Computed values

β-Ga2O3 (space group C2/m), C on O's site next to Ti on Ga's site, charge 0, spin 1/2, on the Ga site with 6 O at a mean 2.00 Å and the O site with 3 Ga at a mean 1.87 Å, about Cs symmetry, nucleus: O with 3 Ga at 1.87 to 2.08 Å and 1 Ti at 2.14 Å, 2.86 Å from the atom with the most spin, mean of 2 alike; PBEsol on HSE06 geometries (remark: this charge is never the stable one); ¹⁷O A_iso: -3.28 MHz; ¹⁷O dipolar hyperfine coupling T (A∥ = a_iso + 2T): -1.86 MHz; ¹⁷O quadrupolar coupling constant CQ: -2.54 MHz; integrated spin magnetization in the atom's Voronoi volume: 0.011 electrons
baddeleyite-type hafnium oxide, lanthanum substitutional on hafnium paired with a zirconium substitutional on hafnium, charge +2, spin 3/2, about C1 symmetry, nucleus: O with 1 Zr at 2.10 Å, 2 Hf at 2.10 to 2.24 Å and 1 O at 2.31 Å, 8.02 Å from the atom with the most spin; r2SCAN on HSE06 geometries (remark: in a test radical the isotropic part was over 25% off the all-electron value); ¹⁷O A_iso: -22.8 MHz; ¹⁷O dipolar hyperfine coupling T (A∥ = a_iso + 2T): -21.2 MHz
α-Al2O3 (space group R-3c), interstitial Pt, charge -1, spin 1/2, about C1 symmetry, nucleus: O with 3 Al at 1.81 to 1.94 Å and 1 Pt at 2.23 Å, 2.23 Å from the atom with the most spin; DFT-HSE06 (remark: this charge is never the stable one); ¹⁷O A_iso: -104 MHz; ¹⁷O dipolar hyperfine coupling T (A∥ = a_iso + 2T): -24.3 MHz; ¹⁷O quadrupolar coupling constant CQ: 2.20 MHz; asymmetry parameter of the electric-field-gradient (EFG) tensor: 0.28; integrated spin magnetization in the atom's Voronoi volume: 0.141 electrons; site-projected net spin of s character (PAW sphere): 0.012 electrons
rutile germanium dioxide, iron substitutional on germanium, charge 0, spin 1, about D2h symmetry, nucleus: O with 3 Ge at 1.87 to 1.91 Å, 3.35 Å from the atom with the most spin, mean of 4 alike; r2SCAN on HSE06 geometries (remark: in a test radical the isotropic part was over 25% off the all-electron value); ¹⁷O A_iso: 0.07 MHz; ¹⁷O dipolar hyperfine coupling T (A∥ = a_iso + 2T): -0.27 MHz
monoclinic zirconia, iridium substitutional on zirconium, charge +3, spin 2, about C1 symmetry, nucleus: O with 1 Ir at 1.88 Å and 2 Zr at 2.26 to 2.48 Å, 1.88 Å from the atom with the most spin; DFT-HSE06; ¹⁷O A_iso: -9.02 MHz; ¹⁷O dipolar hyperfine coupling T (A∥ = a_iso + 2T): 8.46 MHz; ¹⁷O quadrupolar coupling constant CQ: -4.70 MHz; asymmetry parameter of the electric-field-gradient (EFG) tensor: 0.07; integrated spin magnetization in the atom's Voronoi volume: 0.396 electrons; site-projected net spin of s character (PAW sphere): 0.007 electrons
tetragonal SrTiO3 (space group I4/mcm), Ir on Ti's site, charge +1, spin 1, about C1 symmetry, nucleus: O with 1 Ir at 1.88 Å, 1 Ti at 2.13 Å and 2 Sr at 2.68 to 2.69 Å, 1.88 Å from the atom with the most spin; r2SCAN on HSE06 geometries (remark: some of the distortion may be the host's own; in a test radical the isotropic part was over 25% off the all-electron value); ¹⁷O A_iso: -16.4 MHz; ¹⁷O dipolar hyperfine coupling T (A∥ = a_iso + 2T): 10.9 MHz
cubic yttrium oxide, iron substitutional on yttrium, charge -1, spin 2, on the Y site with 6 O at a mean 2.28 Å, about Ci symmetry, nucleus: O with 3 Y at 2.22 to 2.28 Å and 1 Fe at 2.30 Å, 2.3 Å from the atom with the most spin, mean of 4 alike; DFT-HSE06; ¹⁷O A_iso: -6.61 MHz; ¹⁷O dipolar hyperfine coupling T (A∥ = a_iso + 2T): -1.41 MHz; ¹⁷O quadrupolar coupling constant CQ: -1.83 MHz; asymmetry parameter of the electric-field-gradient (EFG) tensor: 0.06; integrated spin magnetization in the atom's Voronoi volume: 0.033 electrons; site-projected net spin of s character (PAW sphere): 0.003 electrons
alpha-quartz silica, sulfur substitutional on oxygen paired with an oxygen vacancy, charge -1, spin 1/2, about C1 symmetry, nucleus: O with 2 Si at 1.60 to 1.69 Å, 1.69 Å from the atom with the most spin; r2SCAN on HSE06 geometries (remark: a lower, rearranged state exists; in a test radical the isotropic part was over 25% off the all-electron value); ¹⁷O A_iso: -77.6 MHz; ¹⁷O dipolar hyperfine coupling T (A∥ = a_iso + 2T): -14.3 MHz
hexagonal lanthanum oxide (space group P-3m1), strontium substitutional on lanthanum paired with an oxygen vacancy, charge 0, spin 1/2, on the O site with 6 La at a mean 2.73 Å, about Cs symmetry, nucleus: O with 4 La at 2.30 to 2.45 Å, 2.3 Å from the atom with the most spin; PBEsol on HSE06 geometries; ¹⁷O A_iso: -5.02 MHz; ¹⁷O dipolar hyperfine coupling T (A∥ = a_iso + 2T): -0.62 MHz; ¹⁷O quadrupolar coupling constant CQ: -0.50 MHz; integrated spin magnetization in the atom's Voronoi volume: 0.005 electrons
MgO (magnesium oxide), chromium substitutional on magnesium, charge +2, spin 1, about C2h symmetry, nucleus: O with 1 Cr at 1.98 Å and 5 Mg at 2.12 to 2.27 Å, 1.98 Å from the atom with the most spin, mean of 2 alike; DFT-HSE06; ¹⁷O A_iso: 0.17 MHz; ¹⁷O dipolar hyperfine coupling T (A∥ = a_iso + 2T): 2.79 MHz; ¹⁷O quadrupolar coupling constant CQ: -3.32 MHz; asymmetry parameter of the electric-field-gradient (EFG) tensor: 0.00; integrated spin magnetization in the atom's Voronoi volume: 0.028 electrons; p-orbital spin population in the atom's PAW sphere: 0.014 electrons
HfZrO₄ (HZO) (space group Pc), aluminum substitutional on zirconium paired with an aluminum substitutional on zirconium, polar orthorhombic phase, Hf and Zr in alternate (001) planes, charge -1, spin 1/2, about C1 symmetry, nucleus: O with 1 Al at 1.87 Å and 1 Hf at 2.21 Å, with the most spin; DD-PBE0 on HSE06 geometries (remark: this charge is never the stable one); ¹⁷O A_iso: -44.2 MHz; ¹⁷O dipolar hyperfine coupling T (A∥ = a_iso + 2T): -113 MHz; ¹⁷O quadrupolar coupling constant CQ: -12.0 MHz; integrated spin magnetization in the atom's Voronoi volume: 0.730 electrons
anatase titanium dioxide (space group I4₁/amd), manganese substitutional on titanium, charge 0, spin 3/2, about D2d symmetry, nucleus: O with 1 Mn at 1.89 Å and 2 Ti at 1.94 to 1.95 Å, 1.89 Å from the atom with the most spin, mean of 2 alike; DD-PBE0 on HSE06 geometries; ¹⁷O A_iso: -0.12 MHz; ¹⁷O dipolar hyperfine coupling T (A∥ = a_iso + 2T): 3.22 MHz; ¹⁷O quadrupolar coupling constant CQ: 2.86 MHz; integrated spin magnetization in the atom's Voronoi volume: 0.012 electrons
HfSiO₄ (hafnium silicate) (space group I4₁/amd), lanthanum substitutional on hafnium, charge +1, spin 1, about C1 symmetry, nucleus: O with 1 Si at 1.65 Å and 2 Hf at 2.16 to 2.29 Å, 2.26 Å from the atom with the most spin; r2SCAN on HSE06 geometries (remark: the defect's images may have set the spin's place; in a test radical the isotropic part was over 25% off the all-electron value); ¹⁷O A_iso: -30.6 MHz; ¹⁷O dipolar hyperfine coupling T (A∥ = a_iso + 2T): -25.3 MHz
sinoite (disilicon dinitride oxide), carbon substitutional on nitrogen paired with an oxygen antisite on the nitrogen site, charge +1, spin 1/2, about C1 symmetry, nucleus: O with 2 Si at 1.61 to 1.63 Å, 2.76 Å from the atom with the most spin; PBEsol on HSE06 geometries; ¹⁷O A_iso: -16.4 MHz; ¹⁷O dipolar hyperfine coupling T (A∥ = a_iso + 2T): -4.04 MHz; ¹⁷O quadrupolar coupling constant CQ: -4.81 MHz; integrated spin magnetization in the atom's Voronoi volume: 0.027 electrons